DFT results

Q: What does HSE06 on r2SCAN geometries give for a Ga atom (neighbours O at 1.83, 1.84 and 1.85 Å; H at 1.59 Å; nearest metal Zn at 2.96 Å; 1.59 Å from the defect) at an O vacancy holding one H (charge -1; as H on metal; the missing O was bonded to 1 In, 2 Ga and 1 Zn; nearest metals Ga at 1.9 Å, Ga at 2.2 Å, In at 2.3 Å, Ga at 2.9 Å and Zn at 3.0 Å) in low-density non-crystalline InGaZnO4 (mass density 4.75 g/cm³) (remark: such values missed their lab check; a learned potential made the glass; metals trap two of the electrons, and in HSE06 such forms are almost never as stable as charge +1)?
A: The ⁷¹Ga quadrupolar coupling constant C_Q is 8.1 MHz and the asymmetry ηQ of the quadrupole coupling tensor is 0.17.